formula	case	functional	remark	segregation energy from its most stable site in bulk Mo (negative if bound) (most stable site) [eV]
Al at the Σ3 (112)[1-10] symmetric tilt grain boundary (coherent twin) in bcc Mo	1.37 solute atoms per nm²	RPBE	the same calculation in r2SCAN missed its lab check; the solute's site lies off the boundary plane	-0.02